hybrid DFT (HSE06) predicts that a (100)-oriented surface of AgBa₂O₆Sb (#87) (8.4 Å film) has a mean distance to the nearest neighbour of 2.090 Å, a distance between the film's outermost nuclei of 7.675 Å and a shortest distance between two atoms of 1.878 Å. SevenNet-0 (machine-learned potential) gives AuCuGe₂La (#119) (remark: without LO-TO splitting) a highest zone-center phonon of 215 cm-1. DFT-PBEsol predicts that Cd₂HgSSe₂ (#36) has a volume of 27.2 Å³/atom. r2SCAN+SOC gives Ag₇Ba₂Mg (#115) a density of states within about 0.4 eV of the Fermi level of 0.375 states/eV per atom. MS1 predicts that FeMo₃Ta₂ (#166) has a magnetic moment of 0.45 μB/atom. PET-OMat-S (machine-learned potential) predicts that MoPt₈W₃ (#71) has a shear modulus (Hill average) of 79.86 GPa, a Young's modulus (Hill average) of 218.7 GPa, a highest zone-centre vibration of the computed cell of 210.2 cm⁻¹, an energy of mixing from MoPt2 and WPt2 in the P6/mmm structure of -0.695 meV/atom, a Poisson's ratio (Hill average) of 0.369 and a longitudinal speed of sound in a polycrystal of 4.438 km/s. DFT-PBEsol predicts that Ag_Ca in a sheet of CaIMgSb (1 in 8) (remark: doubtful) has a work function of 5.92 eV. BLYP predicts that CaMg2Pd9 (P4/mmm) has a density of states within about 0.4 eV of the Fermi level of 0.805 states/eV per atom. DFT (r2SCAN) gives a (100)-oriented surface of FeHfMnSi₂ (#119) (5.5 Å film) a density of states within about 0.2 eV of the Fermi level of 0.638 states/eV per atom, a spin polarisation near the Fermi level of 6.29 % and a largest spin moment on one atom of 3.410 μB. DFT (r2SCAN) gives neutral V_Hf (site 1 of 3) in CHf₃N₅Zr₃ (#156) (36-atom cell) a mean outward shift of the defect site's first shell of neighbours of 0.149 Å and a largest shift of a host atom of 0.156 Å. BEEF-vdW gives Zn_Cu in BCuHg₂Se₄ (#82) (1 in 5) a substitution energy of -0.49 eV. DFT (r2SCAN) predicts that NiSi₂Ta₂ (#12) has a volume of 13.9 Å³/atom. DFT (r2SCAN) predicts that As₃Fe₄Nb₂PZr₂ (#6) has a mean distance from P to its 9 nearest neighbours of 2.499 Å and a mean distance from As to its 9 nearest neighbours of 2.561 Å. vdW-DF-cx predicts that neutral V_Sb in Ba₅P₂Sb (#69) (32-atom cell) has a density of states within about 0.4 eV of the Fermi level of 0.566 states/eV per atom. hybrid DFT (HSE06) predicts that neutral V_In (next to 10 In and 2 Y) in In₇Y (#225) (32-atom cell) has a density of states within about 0.4 eV of the Fermi level of 0.443 states/eV per atom. DFT (LDA) predicts that Br₆KV₂ (#162) has a magnetic moment of 0.56 μB/atom.